Calculated properties

Task: estimate the BEEF-vdW result for CuAg2O in C2/m.
Answer: volume 14.7 Å³/atom

Task: estimate the DFT (PBEsol) result for AlNbO4 in C2/c.
Answer: calculated band gap 2.64 eV